First-principles data

PBEsol gives diffusion of In-site Sn via In vacancies in InP (path: the lowest for long-range travel, charge -2) (remark: the same calculation in r2SCAN missed its lab check) a migration volume (positive if pressure raises the barrier) of 4.1 Å³, a slope of the migration barrier with tensile biaxial strain in the (001) plane (minimum over orientations) of -55 meV/%, a slope of the migration barrier with tensile biaxial strain in the (001) plane (maximum over orientations) of 65 meV/%, a slope of the migration barrier with tensile strain under uniaxial stress along [110] (minimum over orientations) of -33 meV/% and a slope of the migration barrier with tensile strain under uniaxial stress along [110] (maximum over orientations) of 43 meV/%. harmonic transition-state theory on rev-vdW-DF2 gives the reaction Ti(cyclo[CCHCHCHCH])(N(CH3)2)3* → Ti(N(CH3)2)3* + cyclo[CCHCHCHCH]* on Si-terminated C49-TiSi2(021) (axes a < c < b) (remark: this method missed its lab check on barriers) a log10 of the forward rate constant in s⁻¹ (200 °C) of 5.5, a log10 of the forward rate constant in s⁻¹ (300 °C) of 6.9, a log10 of the forward rate constant in s⁻¹ (400 °C) of 7.9 and a log10 of the backward rate constant in s⁻¹ (300 °C, per site at unit coverages) of 1.4. HSE06-D3(BJ) on r²SCAN+rVV10 geometries gives a bilayer of α-In2Se3 (fourfold side down) in AbBcA CbBaC stacking (sites lettered from the bottom, anions in capitals) (remark: not checked against measurements; a layer's own planes slip at some shifts, so it may keep its form only by symmetry) an electrostatic potential step (vacuum above minus below) of -2779.4 mV. LAK on r²SCAN geometries gives an O atom (bonded to 2 Ga and 1 Zn at 1.84 to 2.07 Å) in Ga-Zn-O in the amorphous phase (Ga:Zn at. ratio 5:1) (defect-free quenched configuration #2) (remark: such values missed their lab check; a learned potential made the glass) a quadrupole coupling C_Q of ¹⁷O of 5.03 MHz. r²SCAN gives an O atom (bonded to 2 In and 1 Ga; 3.10 Å from the defect) at an O vacancy holding two H (charge 0; as two H on metals; the missing O was bonded to 1 In and 2 Ga; nearest metals Ga at 1.8 Å, In at 2.2 Å, Ga at 2.5 Å, Ga at 2.9 Å and Ga at 3.5 Å) in amorphous In-Ga oxide (In:Ga = 3:1) (remark: not checked against measurements; a learned potential made the glass; with the core hole its sign may differ) an initial-state O 1s binding-energy shift (relative to its element's mean in the defect-free film) of -0.44 eV and an initial-state O 1s binding-energy shift (relative to the same atom without the defect) of -0.17 eV. r²SCAN predicts that polar orthorhombic (Pca21) Hf0.5Zr0.5O2 with Te on 6.25% of the cation sites (stress-free, one quasi-random Hf15Zr15Te2O64 cell, single domain, axis 1 the long one and 3 along the polarization as counted from fluorite) (remark: not checked against measurements) has a piezoelectric constant d33 of -0.9 pm/V, a piezoelectric constant d31 of -4.4 pm/V, a piezoelectric constant d32 of -1.7 pm/V, a piezoelectric constant d15 of -3.7 pm/V, a piezoelectric constant d24 of 7.4 pm/V and a piezoelectric constant d33,f of a clamped film (along c) of -2.64 pm/V. ωB97M-V/SMD//B3LYP-D4 with 12 explicit outer waters and a learned potential's vibrations gives the aqueous conversion of [CeF(H2O)7]³⁺ (square antiprismatic, singlet) to [CeF(H2O)7]³⁺ (dodecahedral, singlet) (remark: not checked against measurements; unsure by about 10 kJ/mol) a standard Gibbs energy change at 25 °C of 3.0 kJ/mol. PBEsol gives the P(Ti) defect in TiN (remark: not checked against measurements) a change in formation energy at a hydrostatic volume change of -1.5% of -57 meV, a change in formation energy at a hydrostatic volume change of +1.5% of 49 meV, a change in formation energy at -2% biaxial strain in the (001) plane of -156 meV, a change in formation energy at +2% biaxial strain in the (001) plane of 76 meV, a change in formation energy at -1% strain under uniaxial stress along [100] of -28 meV and a change in formation energy at +1% strain under uniaxial stress along [100] of 20 meV. HSE06 gives the Si(Sb) defect in GaSb (net charge -1 e) an on-site force constant of Si (in any direction) of 11.3 eV/Å². rev-vdW-DF2//r²SCAN+rVV10 gives the reaction O-AlMe(OiPr)* + H → O-AlMe* + iPrOH (ligand's removal by a hydrogen atom; following O-H* + AlMe2(OiPr) → O-AlMe(OiPr)* + CH4; the grafted Al is bonded to one O and one OH of the surface) on OH-terminated α-cristobalite SiO2(101), 4.9 single SiOH/nm² (1.63 nm² supercell) (remark: not checked against measurements) an activation barrier (from the adsorbed state) of 0.68 eV, a transition-state energy (relative to the separated reactants) of 0.60 eV, a reverse barrier (from the adsorbed products) of 0.46 eV and an overall barrier (largest rise from any state to a later one, desorption included) of 0.86 eV. DD-PBE0 gives O_i in a-In-Ga-O (In:Ga = 1:2) (at a site where it rests at charge 0 as a peroxide ion, with O bonded to Ga at 1.82 Å, and O bonded to Ga at 1.81 Å, Ga at 2.22 Å) (remark: a learned potential made the glass; not checked against measurements, and a related check on crystals missed; one site in one model; includes a lasting rearrangement of the glass) a transition level below conduction band (0/-2) of 1.94 eV and a transition level above valence band (0/-2) of 1.97 eV. PBEsol gives calcium- and hafnium-codoped wurtzite AlN, with 8.33% and 8.33% of cation sites occupied, respectively ((0001) film, equibiaxial strain 0%, one SQS realization, cell contents Al40Ca4Hf4N48) (remark: the same calculation in r2SCAN+rVV10 missed its lab check) an optical permittivity perpendicular to c of 5.01 and an optical permittivity along c of 5.29.